| crystal | space group | case | theory | result |
|---|---|---|---|---|
| Zn₂GaPN₄ | I4̄ | p-type conduction | r²SCAN with spin–orbit coupling | Seebeck coefficient at 900 K (doping 1e+18 per cm³) 803 μV/K; Seebeck coefficient at 900 K (doping 1e+19 per cm³) 604 μV/K; Seebeck coefficient at 900 K (doping 1e+20 per cm³) 407 μV/K; Seebeck coefficient at 900 K (doping 1e+21 per cm³) 221 μV/K |
| Ba₂Zn₂Ga₂Cr₇Sn₂O₂₂ | P3̄m1 | - | r²SCAN+U | rms displacement along one axis at 298 K (Ba) 0.088 Å; rms displacement along one axis at 298 K (Zn) 0.070 Å; rms displacement along one axis at 298 K (Ga) 0.063 Å; rms displacement along one axis at 298 K (Cr) 0.056 Å; rms displacement along one axis at 298 K (Sn) 0.056 Å; rms displacement along one axis at 298 K (O) 0.073 Å |
| Sc₆NbO₁₂ | R3̄ | - | r2SCAN meta-GGA | mean phonon frequency (Sc) 238 cm-1; mean phonon frequency (Nb) 152 cm-1; mean phonon frequency (O) 406 cm-1 |
| MnSnRuO₆ | P4₂nm | - | PBEsol+U | strongest infrared line 523 cm-1; strongest infrared line's intensity 2877 km/mol; total infrared intensity 9814 km/mol; highest polar longitudinal frequency 731 cm-1 |